Computed values

At the r2SCAN level, Si2N2O in Cmc21 (sinoite structure, axes c < b < a, in tension along [010], other stresses relaxed) shows a d(Si–N) of the most stretched bond at tensile strain ε = 27.5% of 1.953 Å, a d(Si–N) of the most stretched bond at tensile strain ε = 30% of 2.009 Å, a d(Si–N) of the most stretched bond at tensile strain ε = 31.2% of 2.049 Å, a d(Si–N) of the most stretched bond at tensile strain ε = 31.9% of 2.086 Å and a d(Si–N) of the most stretched bond at tensile strain ε = 32.5% of 2.104 Å.